TiSiC₂ (space group P6₃mc, No. 186) (-2% biaxial strain in the (0001) plane) was studied in PET-OMAD-S (machine-learned potential), where its E_strain equals 10.20 meV/atom and its mean biaxial stress (tension positive) equals -7.387 GPa.

Within PET-OMat-S+D3(BJ) (machine-learned potential), In8PAs7 (space group R3) (+1.5% uniaxial strain along [1-100], other dimensions held) is found to have an E_strain of 1.522 meV/atom and a uniaxial stress (tension positive) of 1.270 GPa.

PbGeCSi (space group P3m1, No. 156) (-2.4% biaxial strain in the (0001) plane) was studied in DFT (PBEsol), where its E_strain equals 15.40 meV/atom and its mean biaxial stress (tension positive) equals -5.344 GPa.

Within MACE-MPA-0 (machine-learned potential), LaYSc2O6 (space group P-3m1) (+2% biaxial strain in the (10-10) plane) is found to have an E_strain of 7.146 meV/atom and a mean biaxial stress (tension positive) of 3.852 GPa.

Within PET-MAD-S 1.6 (machine-learned potential), IrCoNiSi₆ (space group I4mm, No. 107) (+3% biaxial strain in the (001) plane, other dimensions held) is found to have an E_strain of 23.55 meV/atom and a mean biaxial stress (tension positive) of 8.639 GPa.

TiO2-II (space group Pbcn) (+3% biaxial strain in the (010) plane, other dimensions held) was studied in PET-MAD-S 1.6 (machine-learned potential), where its E_strain equals 28.25 meV/atom and its mean biaxial stress (tension positive) equals 14.10 GPa.

Within vdW-DF-cx, InGaZnO₄ (space group R3m, No. 160) (+0.8% biaxial strain in the (0001) plane) is found to have an E_strain of 1.199 meV/atom and a mean biaxial stress (tension positive) of 1.993 GPa.

orthorhombic CaTiO3 (space group Pnma) (+0.5% uniaxial strain along [001]) was studied in rigid-ion Morse (force field), where its E_strain equals 0.217 meV/atom and its uniaxial stress (tension positive) equals 1.259 GPa.

SiC (space group P3m1, No. 156) (+2.4% biaxial strain in the (10-10) plane) was studied in EDIP (force field), where its E_strain equals 17.63 meV/atom and its mean biaxial stress (tension positive) equals 11.00 GPa.

In2PAs (space group P-4m2) (+2% biaxial strain in the (001) plane) was studied in PET-OMAD-S (machine-learned potential), where its E_strain equals 4.841 meV/atom and its mean biaxial stress (tension positive) equals 1.433 GPa.

MnFe2PdB2 (space group Cmm2) (+3% biaxial strain in the (100) plane) was studied in DFT (PBEsol) (remark: doubtful), where its E_strain equals 22.02 meV/atom.

Within DFT (PBEsol), alpha-LiIO₃ (+1% uniaxial strain along [0001]) is found to have an E_strain of 0.105 meV/atom and a uniaxial stress (tension positive) of 0.582 GPa.